When Al on the In site in rock salt InTe (1 in 16) is calculated with MS-PBEl, the density of electronic states g(E) within roughly 0.4 eV on either side of the Fermi level is 0.431 states/eV per atom.
We ran HISS on Sn on the Bi site in orthorhombic BiAuOS in Cmme, orthorhombic (1 in 8) and found that its density of electronic states g(E) within roughly 0.4 eV on either side of the Fermi level is 0.098 states/eV per atom.